Computed values

* underdense amorphous InGaZnO4 of density 4.75 g/cm³, O atom (bonded to 1 Ga and 2 Zn at 1.80 to 1.96 Å), defect-free, melt-quenched sample 2: LAK on r2SCAN geometries (remark: such values missed their lab check; a learned potential made the glass) electric quadrupole coupling constant C_Q of the O-17 nucleus 4.14 MHz
* amorphous InGaZnO_x (In/Ga/Zn molar ratio 2/1/1), O atom (bonded to 1 In, 1 Ga and 2 Zn at 1.83 to 2.22 Å), defect-free, melt-quenched sample 7: r2SCAN (remark: such values missed their lab check; a learned potential made the glass) electric quadrupole coupling constant C_Q of the O-17 nucleus 2.05 MHz, quadrupolar asymmetry parameter η_Q 0.48
* amorphous In-Ga-Zn oxide (In:Ga:Zn = 5:1:3), O atom (bonded to 3 In and 1 Zn at 2.03 to 2.27 Å), defect-free, quenched sample 2: LAK on r2SCAN geometries (remark: such values missed their lab check; a learned potential made the glass) electric quadrupole coupling constant C_Q of the O-17 nucleus 3.57 MHz
* amorphous Ga-Zn oxide (Ga:Zn = 1:5), O atom (bonded to 4 Zn; 3.02 Å from the defect) at interstitial H (charge -1; as H on metal; nearest metals Zn at 1.6 Å, Zn at 1.7 Å, Zn at 2.2 Å, Zn at 2.8 Å and Zn at 3.2 Å): r2SCAN (remark: such values missed their lab check; a learned potential made the glass; usually not the lowest form at this charge; includes a lasting rearrangement of the glass) electric quadrupole coupling constant C_Q of the O-17 nucleus 3.95 MHz, quadrupolar asymmetry parameter η_Q 0.33
* amorphous InGaZnO_x (In/Ga/Zn molar ratio 1/1/2), O atom (bonded to 3 In and 1 Zn; 3.75 Å from the defect) at an O vacancy (charge 0; the missing O was bonded to 1 In and 2 Zn; nearest metals In at 1.8 Å, Zn at 1.8 Å, Zn at 2.2 Å, Zn at 2.8 Å and In at 3.4 Å): LAK on r2SCAN geometries (remark: such values missed their lab check; a learned potential made the glass) electric quadrupole coupling constant C_Q of the O-17 nucleus -2.09 MHz
* amorphous In-Ga-Zn oxide (In:Ga:Zn = 3:1:1), O atom (bonded to 1 In and 2 Ga at 1.85 to 2.10 Å), defect-free, quenched sample 4: r2SCAN (remark: such values missed their lab check; a learned potential made the glass) electric quadrupole coupling constant C_Q of the O-17 nucleus 6.18 MHz, quadrupolar asymmetry parameter η_Q 0.19
* amorphous In-Ga-Zn oxide (In:Ga:Zn = 2:1:2), O atom (bonded to 2 In and 1 Zn; 3.90 Å from the defect) at interstitial H (charge -1; as H on metal; nearest metals Ga at 1.7 Å, Ga at 1.8 Å, In at 2.7 Å, Zn at 3.0 Å and Ga at 3.3 Å): HSE06 on r2SCAN geometries (remark: such values missed their lab check; a learned potential made the glass; usually not the lowest form at this charge) electric quadrupole coupling constant C_Q of the O-17 nucleus -5.02 MHz
* amorphous In-Zn oxide (In:Zn = 2:1), O atom (bonded to 2 In and 1 Zn; 2.90 Å from the defect) at an O vacancy holding one H (charge +1; as H on metal; the missing O was bonded to 4 In; nearest metals In at 2.1 Å, In at 2.2 Å, In at 2.6 Å, In at 3.0 Å and In at 3.5 Å): LAK on r2SCAN geometries (remark: such values missed their lab check; a learned potential made the glass) electric quadrupole coupling constant C_Q of the O-17 nucleus 4.66 MHz
* amorphous In-Ga oxide (In:Ga = 3:1), O atom (bonded to 4 In at 2.11 to 2.60 Å), defect-free, quenched sample 2: HSE06 on r2SCAN geometries (remark: such values missed their lab check; a learned potential made the glass) electric quadrupole coupling constant C_Q of the O-17 nucleus 2.78 MHz
* indium zinc oxide (amorphous, 1 In per 5 Zn), O atom (bonded to 1 In and 3 Zn at 1.90 to 2.23 Å), defect-free, melt-quenched sample 1: LAK on r2SCAN geometries (remark: such values missed their lab check; a learned potential made the glass) electric quadrupole coupling constant C_Q of the O-17 nucleus -2.40 MHz
* amorphous In-Ga-Zn oxide (In:Ga:Zn = 3:1:2), O atom (bonded to 4 In at 2.12 to 2.36 Å), defect-free, quenched sample 3: LAK on r2SCAN geometries (remark: such values missed their lab check; a learned potential made the glass) electric quadrupole coupling constant C_Q of the O-17 nucleus 2.88 MHz
* amorphous In-Ga-Zn oxide (In:Ga:Zn = 4:2:3), O atom (bonded to 2 In, 1 Ga and 1 Zn at 1.89 to 2.32 Å), defect-free, quenched sample 3: LAK on r2SCAN geometries (remark: such values missed their lab check; a learned potential made the glass; the sign means little, as η is near 1) electric quadrupole coupling constant C_Q of the O-17 nucleus -2.11 MHz
* amorphous InGaZnO_x (In/Ga/Zn molar ratio 1/3/2), O atom (bonded to 2 Ga and 1 Zn at 1.82 to 2.05 Å), defect-free, melt-quenched sample 1: r2SCAN (remark: such values missed their lab check; a learned potential made the glass) electric quadrupole coupling constant C_Q of the O-17 nucleus 5.24 MHz, quadrupolar asymmetry parameter η_Q 0.59
* indium zinc oxide (amorphous, 1 In per 3 Zn), O atom (bonded to 1 In and 3 Zn; 2.53 Å from the defect) at interstitial H (charge -1; as H on metal; nearest metals Zn at 1.6 Å, Zn at 1.8 Å, In at 2.2 Å, Zn at 2.6 Å and Zn at 3.4 Å): LAK on r2SCAN geometries (remark: such values missed their lab check; a learned potential made the glass; usually not the lowest form at this charge; includes a lasting rearrangement of the glass) electric quadrupole coupling constant C_Q of the O-17 nucleus 1.23 MHz
* a-Ga2O3, O atom (bonded to 3 Ga; 3.72 Å from the defect) at interstitial H (charge -1; as H on metal; nearest metals Ga at 1.6 Å, Ga at 2.8 Å, Ga at 2.9 Å, Ga at 3.0 Å and Ga at 3.2 Å): r2SCAN (remark: such values missed their lab check; a learned potential made the glass; usually not the lowest form at this charge) electric quadrupole coupling constant C_Q of the O-17 nucleus 5.66 MHz, quadrupolar asymmetry parameter η_Q 0.21
* amorphous InGaZnO_x (In/Ga/Zn molar ratio 2/3/1), O atom (bonded to 3 In and 1 Ga; to 2 In and 1 Ga without the defect; 2.85 Å from the defect) at an O vacancy (charge 0; the missing O was bonded to 1 In and 2 Ga; nearest metals In at 1.4 Å, Ga at 2.0 Å, Ga at 2.5 Å, Zn at 3.5 Å and Ga at 3.5 Å): HSE06 on r2SCAN geometries (remark: such values missed their lab check; a learned potential made the glass) electric quadrupole coupling constant C_Q of the O-17 nucleus 4.78 MHz
* amorphous In2O3, O atom (bonded to 3 In at 2.03 to 2.07 Å) (the higher in coupling of 2 such), defect-free, quenched sample 2: HSE06 on r2SCAN geometries (remark: such values missed their lab check; a learned potential made the glass) electric quadrupole coupling constant C_Q of the O-17 nucleus 6.45 MHz
* amorphous InGaZnO_x (In/Ga/Zn molar ratio 1/2/1), O atom (bonded to 2 In, 1 Ga and 1 Zn; 3.16 Å from the defect) at interstitial H (charge -1; as H on metal; nearest metals Zn at 1.7 Å, Ga at 1.9 Å, Ga at 2.5 Å, Ga at 2.8 Å and Zn at 3.1 Å): HSE06 on r2SCAN geometries (remark: such values missed their lab check; a learned potential made the glass; usually not the lowest form at this charge; includes a lasting rearrangement of the glass) electric quadrupole coupling constant C_Q of the O-17 nucleus 3.30 MHz
* indium gallium oxide (amorphous, 1 In per 2 Ga), O atom (bonded to 1 In and 3 Ga; 2.56 Å from the defect) at an O vacancy holding one H (charge +1; as H on metal; the missing O was bonded to 2 In and 2 Ga; nearest metals Ga at 1.8 Å, Ga at 2.2 Å, In at 2.3 Å, In at 2.7 Å and Ga at 3.5 Å): LAK on r2SCAN geometries (remark: such values missed their lab check; a learned potential made the glass; includes a lasting rearrangement of the glass) electric quadrupole coupling constant C_Q of the O-17 nucleus -2.52 MHz
* amorphous InGaZnO_x (In/Ga/Zn molar ratio 3/2/1), O atom (bonded to 1 In, 1 Ga and 1 Zn; 2.74 Å from the defect) at an O vacancy (charge 0; the missing O was bonded to 2 In and 1 Zn; nearest metals In at 1.6 Å, In at 2.3 Å, Ga at 2.8 Å, Zn at 2.9 Å and Ga at 3.4 Å): LAK on r2SCAN geometries (remark: such values missed their lab check; a learned potential made the glass) electric quadrupole coupling constant C_Q of the O-17 nucleus 3.90 MHz
* indium zinc oxide (amorphous, 5 In per 1 Zn), O atom (bonded to 4 In; to 3 In without the defect; 2.35 Å from the defect) at interstitial H (charge -1; as H on metal; nearest metals In at 1.9 Å, In at 1.9 Å, In at 2.1 Å, In at 3.0 Å and In at 3.2 Å): LAK on r2SCAN geometries (remark: such values missed their lab check; a learned potential made the glass; usually not the lowest form at this charge) electric quadrupole coupling constant C_Q of the O-17 nucleus 0.91 MHz
* amorphous In-Ga oxide (In:Ga = 1:5), O atom (bonded to 3 Ga; 2.80 Å from the defect) at an O vacancy (charge +2; the missing O was bonded to 3 Ga; nearest metals Ga at 2.0 Å, Ga at 2.2 Å, Ga at 2.3 Å, Ga at 3.2 Å and Ga at 3.9 Å): LAK on r2SCAN geometries (remark: such values missed their lab check; a learned potential made the glass) electric quadrupole coupling constant C_Q of the O-17 nucleus 5.00 MHz
* indium zinc oxide (amorphous, 1 In per 1 Zn), O atom (bonded to 3 In and 1 Zn; 3.34 Å from the defect) at an O vacancy (charge +2; the missing O was bonded to 2 In and 2 Zn; nearest metals Zn at 2.3 Å, In at 2.5 Å, In at 2.7 Å, Zn at 3.1 Å and Zn at 3.2 Å): r2SCAN (remark: such values missed their lab check; a learned potential made the glass) electric quadrupole coupling constant C_Q of the O-17 nucleus 2.57 MHz, quadrupolar asymmetry parameter η_Q 0.73
* gallium zinc oxide (amorphous, 2 Ga per 1 Zn), O atom (bonded to 3 Ga; 2.64 Å from the defect) at an O vacancy (charge 0; the missing O was bonded to 3 Ga; nearest metals Ga at 1.4 Å, Ga at 1.6 Å, Ga at 2.3 Å, Ga at 3.4 Å and Zn at 3.4 Å): HSE06 on r2SCAN geometries (remark: such values missed their lab check; a learned potential made the glass) electric quadrupole coupling constant C_Q of the O-17 nucleus 5.26 MHz
* amorphous InGaZnO_x (In/Ga/Zn molar ratio 5/1/6), O atom (bonded to 2 In and 2 Zn at 2.00 to 2.21 Å), defect-free, melt-quenched sample 4: r2SCAN with semicore states (remark: such values missed their lab check; a learned potential made the glass; the sign means little, as η is near 1) electric quadrupole coupling constant C_Q of the O-17 nucleus 2.26 MHz